First-principles data

At the HISS level, H_i in a melt-quenched a-InGaZnO4 model, dT/dt = -270 K/ps during the quench (168-atom cell, configuration 3, Fermi energy at the conduction band edge, ½H2 reference) (remark: a learned potential made the glass; the activation energy is too high, to judge by measurements) shows a formation energy of the most stable site plus percolation barrier for migration, charge +1 of 0.62 eV.

According to HISS, interstitial H in amorphous In-Ga-Zn oxide (In:Ga:Zn = 1:3:6) (154-atom sample no. 8, Fermi level at the conduction band minimum, against ½H2) (remark: a learned potential made the glass; the activation energy is too high, to judge by measurements) has a formation energy of the most stable site plus percolation barrier for migration, charge +1 of 0.86 eV.